Simulation summary

When the reaction CHC(CH)N* → CHCCH* + N* on Co/Si-terminated CoSi2(110) is calculated with rev-vdW-DF2 (remark: this method missed its lab check; the surface itself rearranges), the ETS − EIS, with the adsorbed reactant as initial state is 1.80 eV.
We ran RPBE//rev-vdW-DF2 on the reaction Rh(C2H4)2(acac)* → Rh(CH3C(O)CHC(CH2)O)(C2H4)2* + H* on Rh(111) precovered with 7.6 CO per nm² (1.57 nm² cell, acac: acetylacetonate) and found that its ΔEa,app (covered − clean), with gas-phase reference states is 2.23 eV.
When Zn/Ge co-doped rocksalt GaN with 4.17% Zn and 4.17% Ge on the cation sites (zero stress, one Ga44Zn2Ge2N48 special quasirandom structure (SQS)) is calculated with r2SCAN+rVV10, the average effective coordination number of N is 5.9 and the average bond distance of N to its bonded neighbors is 2.103 angstrom.
When an excess nitrogen atom in a-W4N (mean across simulation boxes, uncorrected for zero-point motion) is calculated with DFT-r2SCAN (remark: not checked against measurements; the glass itself settled at a saddle, which makes this unsure; exchange with the host's own atoms wasn't searched, and may be easier; for H in metallic glasses such barriers are mostly above the measured ones; a learned potential made the glass), the permeability activation energy EΦ per atom referenced to N2(g) is 0.82 eV.
When a nearest-neighbor Mn_Ga–V_Ga pair in hexagonal GaN (charge -2, spin 3/2, about Cs symmetry, nucleus: Mn with 4 N at 1.72 to 1.99 Å, part of the defect and with the most spin) is calculated with DD-PBE0 on HSE06 geometries (remark: may be spin-contaminated), the integrated spin magnetization in the atom's Voronoi volume is 3.086 electrons.
We ran RPBE on rescaled rev-vdW-DF2 geometries on TiSi(210) slab, Si/Ti-terminated, with Si substituted for one Ti atom 0.8 Å below the surface (in the b < c < a setting) (remark: the same calculation in rev-vdW-DF2 missed its lab check on pure metals) and found that its Si-for-Ti substitution energy vs. solid silicon and titanium is 2.80 eV and its E_seg (vs. equivalent site 5.1 Å deep, negative when this site is preferred) is -1.01 eV.
We ran PBEsol on HSE06 geometries on a nearest-neighbor Y_Al–Zn_Al pair in alpha-Al2O3 (R-3c, No. 167) (charge 0, spin 1/2, about C1 symmetry, nucleus: O with 4 Al at 1.86 to 2.00 Å, 2.48 Å from the atom with the most spin) (remark: the sign means little, as η is near 1) and found that its electric quadrupole interaction constant eQV_zz/h of O-17 is 1.00 MHz.
When the gallium antimonide GaSb (F-43m, No. 216) (triaxial tension, σ1 = σ2 = σ3) is calculated with DFT-r2SCAN, the triaxial modulus 3B (three times the bulk modulus) is 159 GPa.
We ran DD-r2SCAN on a nearest-neighbor O_N–V_N pair in β-Si3N4 (N sites with 3 Si ligands, mean bond length 1.73 Å, and 3 Si ligands, mean bond length 1.74 Å, net spin moment 0 μB when the charge is 0 and 1 μB when it is -1, metastable geometry at charge -1) (remark: such values missed their lab check) and found that its reorganization energy in charge state 0, from the optimized geometry of charge state -1 is 1.07 eV, its Huang–Rhys S of the final charge state 0 after a vertical transition at the geometry of charge state -1 is 21, its accepting-mode phonon energy ħΩ for charge state 0, along the 0/-1 configuration coordinate is 44 meV, its reorganization energy in charge state -1, from the optimized geometry of charge state 0 is 0.97 eV, its Huang–Rhys S of the final charge state -1 after a vertical transition at the geometry of charge state 0 is 19 and its accepting-mode phonon energy ħΩ for charge state -1, along the 0/-1 configuration coordinate is 43 meV.
When an In atom (neighbours O at 2.07, 2.17, 2.23, 2.41 and 2.45 Å; H at 1.78 Å; nearest metal Zn at 2.98 Å; 1.78 Å from the defect) at interstitial H (charge -1; as H on metal; nearest metals In at 1.8 Å, Zn at 2.7 Å, In at 2.8 Å, Zn at 2.9 Å and Zn at 2.9 Å) in amorphous indium zinc oxide with an atomic In:Zn ratio of 1:5 is calculated with DFT-r2SCAN (remark: such values missed their lab check, which had only other elements; a learned potential made the glass; usually not the lowest form at this charge; includes a lasting rearrangement of the glass), the QCC C_Q for In-115 is -429 MHz and the quadrupolar asymmetry parameter ηQ is 0.29.
When a Ga atom (bonded to 4 O; 3.62 Å from the defect) at interstitial H (charge -1; as H on metal; nearest metals Zn at 1.7 Å, Ga at 1.7 Å, Zn at 2.7 Å, Zn at 3.0 Å and Zn at 3.1 Å) in amorphous gallium zinc oxide with an atomic Ga:Zn ratio of 1:2 is calculated with DFT-r2SCAN (remark: such values missed their lab check; a learned potential made the glass; usually not the lowest form at this charge), the nuclear quadrupole coupling constant C_Q of ⁷¹Ga is 14.4 MHz and the quadrupolar asymmetry parameter ηQ is 0.67.
When Al at the Σ3 symmetric tilt GB (coherent twin, plane (112), axis [1-10]) in bcc W (occupying W lattice sites, 8.13 solutes per nm²) is calculated with LAK + Landauer transport (remark: the same calculation in r2SCAN missed its lab check on pure metals' clean boundaries; may not be converged), the added area-specific resistance vs. the undoped boundary is 1.09 fΩ m², the specific resistance is 2.19 fΩ m², the electron reflection coefficient R (mean) is 61.6 % and the Landauer conductance per unit cross-sectional area is 0.2810 ×10¹⁵ S/m².
We ran PBEsol ΔSCF on r2SCAN+rVV10 geometries on a surface Zn atom (bonded to 3 O, and to N of the adsorbate; 0.1 Å above the adsorbate-free surface's top heavy atom; one of 2 alike) beside the adsorbed product of the step SiH2(NEt2)2 → SiH2(NEt2)* + NEt2* on bare wurtzite ZnO(10-10) (coverage 0.75 per nm²) (remark: its lab check passed, but had no case like this; its calibration, in a metal, may not carry over; the product may have lower forms) and found that its Zn 2p3/2 binding energy (referenced to the vacuum level of the adsorbate-free surface, calibrated to one measured line) is 1026.03 eV.
We ran RPBE//rev-vdW-DF2 on the reaction NiCp(NO)* → Ni(NO)* + (Cp)* on Ni/Si-terminated NiSi(111) precovered with 4.3 I per nm² (1.16 nm² cell) (remark: the saddle has no imaginary mode on a rigid slab; the layer rearranges into a higher form than its reference, and a lower one may exist; DFT didn't follow the whole path; the saddle is mainly another motion than the bond's breaking; further bonds break past the saddle) and found that its transition-state energy relative to the gas-phase reactant is 1.98 eV and its ΔEa,app (covered − clean), with gas-phase reference states is 1.78 eV.
We ran r2SCAN + one-dimensional multiphonon theory with HSE06 coupling on Ag on Ga's site in zinc-blende GaP (F-43m) (net spin 2 μB at charge 0 and 1 μB at charge -1) (remark: the spin is unsure; from an extrapolated curve; other routes probably dominate; such values missed their lab check badly, and real capture can be far faster) and found that its hole-capture cross section of the -1 charge state at room temperature, direct multiphonon process is 2.5e-15 cm².
When a complex of a P atom occupying a Si lattice site and a vanadium atom occupying a Si lattice site in 4H-SiC (4H polytype, charge +1, spin 1/2, on the quasi-cubic site of Si and the quasi-cubic site of Si, about C1 symmetry, nucleus: C with 3 Si at 1.87 to 1.89 Å and 1 V at 1.95 Å, 1.95 Å from the atom with the most spin) is calculated with r2SCAN on HSE06 geometries, the integrated spin magnetization in the atom's Voronoi volume is -0.019 electrons.
We ran optB88-vdW//rev-vdW-DF2 on CH3 adsorbed on Al-terminated θ-CuAl2(001) precovered with 3.8 (Cp) per nm² (A = 1.83 nm²) (remark: the same calculation in rev-vdW-DF2 missed its lab check on clean surfaces; the surface itself rearranges; the search may have missed a lower arrangement of the layer) and found that its E_ads (negative if bound) is -1.72 eV.
When a Ti vacancy (4.1 Å into the electrode from the electrode's outer plane; nearest its centre are C at 2.0 Å, C at 2.1 Å and Al at 2.8 Å) in a stack of monoclinic HfO2(001) slab confined between the (001) faces of two Ti3AlC electrodes is calculated with PBEsol on r2SCAN geometries (remark: atoms' shifts narrowly missed their lab check; one small model of the interface; the stack's own moments are left out), the initial-state Ti 2p BE shift due to the defect for the atom with the higher of 2 distinct values 2.9 Å from its center is 0.05 eV, the defect-induced Al 2p core-level binding-energy shift without final-state effects, for an individual atom 3.0 Å from the defect centre is -0.20 eV, the defect-induced Al 2p core-level binding-energy shift without final-state effects, for an individual atom 3.1 Å from the defect centre is -0.23 eV, the defect-induced Ti 2p core-level binding-energy shift without final-state effects, for an individual atom 3.9 Å from the defect centre is -0.13 eV and the initial-state ΔBE(Ti 2p) due to the defect (avg. of 2 atoms, 4.1 Å from defect center) is -0.14 eV.
When P migration by the interstitial mechanism in Ti2AlC (P63/mmc) (in the fastest direction, within the (001) plane, under 1 bar each of PH3 and H2, as if the solution stayed dilute and no compound formed) is calculated with RPBE + harmonic transition-state theory on rescaled r2SCAN geometries and vibrations (remark: not checked against measurements; beyond the dilute limit, so only a formal value), the common logarithm of the permeability coefficient in atoms per metre per second at 100 °C is 20.9, the common logarithm of the permeability coefficient in atoms per metre per second at 400 °C is 21.9 and the common logarithm of the permeability coefficient in atoms per metre per second at 800 °C is 22.6.
When an O atom (bonded to 1 In and 3 Zn at 1.96 to 2.41 Å) in amorphous In-Zn oxide (In:Zn = 1:3) (defect-free, quenched sample 6) is calculated with HSE06 on r2SCAN geometries (remark: such values missed their lab check; a learned potential made the glass), the nuclear quadrupole coupling constant C_Q of ¹⁷O is -4.07 MHz.
We ran DFT-HSE06 on a nearest-neighbor Ca_Al–Sc_Al pair in wurtzite AlN (P63mc, No. 186) (charge +1, spin 1, about Cs symmetry, nucleus: N with 3 Al at 1.90 to 1.94 Å and 1 Ca at 2.22 Å, with the most spin, mean of 2 alike) and found that its ¹⁴N A-tensor eigenvalue of smallest magnitude is -6.25 MHz, its principal component of A(¹⁴N) with the second-largest magnitude is -6.27 MHz, its largest-magnitude principal value of the ¹⁴N hyperfine tensor is 47.5 MHz and its core spin-polarisation contribution to the ¹⁴N Fermi contact term is -17.8 MHz.
When interstitial H in Al8SbAs7 (F-43m) (an ordered alloy) is calculated with DFT-r2SCAN, the minimum H–As interatomic distance in charge state +1 is 1.56 angstrom and the minimum H–Al interatomic distance in charge state -1 is 1.87 angstrom.
When the O/Pd(111) adlayer (5.0 O/nm²) is calculated with RPBE on rescaled rev-vdW-DF2 geometries (remark: the same calculation in rev-vdW-DF2 missed its lab check on pure metals), the ⟨E_ads⟩ per O, reference H2O(g) − H2(g), negative if exothermic is 1.40 eV.
When the reactant complex of the gas-phase protolysis Ir(CH2CHCHCH2)Cp + HCl → Ir(CH2CHCHCH2)Cl + CpH (singlet spin state) is calculated with r2SCAN-D4//ωB97X-D3(BJ) (remark: not checked against measurements), the H − H(separated reactants) at 298 K is -36.6 kJ/mol.